Calculated properties

When Ba2IrSnN in P4/mmm is calculated with r2SCAN+rVV10, the ε1 at 633 nm is -4.9 and the imaginary dielectric function ε2(633 nm) is 5.0.